* KAlO2 (Fd-3m): GW (G0W0 from PBE) calculated band gap 5.27 eV
* hawleyite (cadmium sulfide), (111) biaxial strain, ε = +3%: RPBE+D3 electron effective mass 0.13 electron masses; vs experiment: unstrained CdS (P63mc): electron mass = 0.2 m_e (at Γ)